First-principles data

* cubic C(110) covered by tetragonal CuAlS2(110): r2SCAN+rVV10 d_min (film–substrate) 1.86 angstrom
* tetragonal PbTiO3(100) covered by tetragonal PdHg(110): r2SCAN+rVV10 d_min (film–substrate) 2.28 angstrom, interface dipole potential step ΔV 0.94 eV
* hexagonal ZnS(0001)A [4H polytype] covered by fcc Pd(111): r2SCAN+rVV10 d_min (film–substrate) 2.14 angstrom, interface dipole potential step ΔV -0.26 eV
* rhombohedral BaTiO3(11-20) covered by TaN(10-11) [P-6m2]: r2SCAN+rVV10 d_min (film–substrate) 1.91 angstrom, interface dipole potential step ΔV 0.56 eV
* Fm-3m Pd(100) on Pm-3m SrTiO3(100): r2SCAN+rVV10 d_min (film–substrate) 2.15 angstrom, interface dipole potential step ΔV 0.69 eV
* trigonal Te(10-10) covered by hexagonal Ti2GaC(10-10): r2SCAN+rVV10 d_min (film–substrate) 2.51 angstrom, interface dipole potential step ΔV -0.32 eV
* trigonal Tm2O2S(0001) covered by tetragonal CuMnAs(100): r2SCAN+rVV10 d_min (film–substrate) 2.04 angstrom, interface dipole potential step ΔV 0.61 eV
* orthorhombic BaZnOS(010) covered by cubic TiN(100): r2SCAN+rVV10 d_min (film–substrate) 2.66 angstrom, interface dipole potential step ΔV -0.30 eV
* Fm-3m YSe(100) on P63/mmc LiO(10-12): r2SCAN+rVV10 d_min (film–substrate) 2.04 angstrom, interface dipole potential step ΔV 0.24 eV
* P21/m Nb2Se3(10-1) on Ia-3d Gd3Ga5O12(110): r2SCAN+rVV10 d_min (film–substrate) 1.84 angstrom, interface dipole potential step ΔV 1.35 eV
* P63/mmc C(0001) on I-42d AgGaS2(110): r2SCAN+rVV10 d_min (film–substrate) 3.45 angstrom, interface dipole potential step ΔV -0.21 eV
* Pmmn CuTe(001) on P21212 Pd7Se4(110): r2SCAN+rVV10 d_min (film–substrate) 2.62 angstrom